Simulation summary

NaAgCdSiO4 [I-4] by SevenNet-l3i5 (machine-learned potential) => volume per atom 14 Å³/atom
tetragonal ordered Cs0.5Rb0.5CaSb [P4mm, #99] by TASK (remark: doubtful) => hole conductivity effective mass (directional harmonic mean) 3.261 mₑ
tetragonal Ba2InO3F [P4/nmm, #129], +2% biaxial strain in the (001) plane, other dimensions held by r2SCAN => ε(0) 27
rhombohedral Sr3N2 [R-3c, #167] by PBEsol => lowest zone-centre optic mode frequency (negative when imaginary) 89.79 cm⁻¹, orientation-averaged phonon thermal conductivity at 300 K 3.775 W/mK, lattice contribution to the thermal conductivity normal to the c axis at 300 K 3.574 W/mK, lattice thermal conductivity κL along c at 300 K 4.177 W/mK, orientation-averaged phonon thermal conductivity at 300 K for isotopically pure material 3.782 W/mK
tetragonal Ti2VPt [P4/mmm, #123] by RPA@r2SCAN => enthalpy of formation -0.5 eV/atom
AlRuGa [Cmcm] by HSE06 (remark: without LO-TO splitting) => ω_max(Γ) 393 cm⁻¹
Pd2AlGaTe8 [P-1] by LDA (remark: doubtful: it includes the strain energy of another functional's geometry) => energy of mixing ΔE_mix (reference states: PdAlTe4 and PdGaTe4, both in space group C2/m) 1.060 meV/atom
tetragonal KAlTe2 [I4/mcm, #140] by r2SCAN => volume per atom 33 Å³/atom
tetragonal MgIrZn [I4mm, #107] by PBEsol => volume per atom 15 Å³/atom
cubic ordered W3Ge0.5Si0.5 [Pm-3, #200] by PBEsol => intrinsic resistivity at 300 K 15 uOhm cm
tetragonal ordered Ge0.5Si0.5C [P-4m2, #115] by r2SCAN => volume per atom 11 Å³/atom
tetragonal Sc2TiN3 [I4/mmm, #139] by PBEsol => volume per atom 10 Å³/atom
YTiIr2Al [I-4m2] by HSE06 (remark: without LO-TO splitting) => ω_max(Γ) 364 cm⁻¹
TaAu6Al [P4/mmm] by PET-OMat-S (machine-learned potential) => enthalpy of formation 0.0 eV/atom
rhombohedral TiCrC2 [R3m, #160] by HSE06 => lowest zone-centre optic mode frequency (negative when imaginary) 275.1 cm⁻¹
orthorhombic BS [Fmm2, #42] by r2SCANh => calculated min. direct gap 4.141 eV
monoclinic YClBr2 [C2/m, #12], +1.5% biaxial strain in the (001) plane by HSE06+D3 (remark: without LO-TO splitting) => ω_max(Γ) 258 cm⁻¹
tetragonal GeS2 [I-42d, #122], +2.4% biaxial strain in the (110) plane, other dimensions held by rev-vdW-DF2 (remark: doubtful: it relaxed to a cell whose proportions differ from the given one's by over 8%) => lowest zone-centre optic mode frequency (negative when imaginary) 88.63 cm⁻¹
monoclinic ordered Sn2.5Ge0.5Si2C [Cm, #8], -1% biaxial strain in the (001) plane by r2SCAN => E_strained − E_unstrained 2.712 meV/atom, average in-plane normal stress (+ tensile, − compressive) -2.019 GPa
trigonal ZrSnS2Se2 [P-3m1, #164] by rVV10 => Voigt–Reuss–Hill shear modulus 21.44 GPa, E_VRH 53.83 GPa, C11 108.8 GPa, C12 29.37 GPa, C13 14.80 GPa, C33 39.28 GPa
trigonal Sc2HfPt2 [P-3m1, #164] by r2SCAN => density of states N(E) averaged over approximately EF ± 0.2 eV 0.478 states/eV per atom, intraband plasma frequency ωp (isotropic average) 3.124 eV, Drude plasma frequency for light polarized in the basal plane 3.335 eV, Drude plasma frequency for light polarized along c 2.653 eV, direction-averaged ρλ 20.98 10⁻¹⁶ Ω m², ab-plane ρ × λ 18.94 10⁻¹⁶ Ω m²
orthorhombic RbMgAuSe2 [Cmme, #67] by PET-OMAD-S (machine-learned potential) => volume per atom 27 Å³/atom
rhombohedral ordered In0.6Al0.4P0.4As0.6 [R3m, #160] by optB88-vdW => volume per atom 26 Å³/atom
β-Sn3N4 [P63/m] by PBEsol => lowest zone-centre optic mode frequency (negative when imaginary) 35.38 cm⁻¹